ZrO2 + 3.12 at.% Zn (cation basis), orthorhombic Pbca, antipolar, with 1.56% of O sites empty to balance the dopant charge (clamped to the polar phase's (111) plane at +2% biaxial strain, in its own lowest orientation, one quasi-random Zr31ZnO63 cell) was studied in r²SCAN+rVV10, where its mean Bader charge of Zn equals 1.37 e, its mean Bader charge of Zr equals 2.69 e and its mean Bader charge of O equals -1.34 e.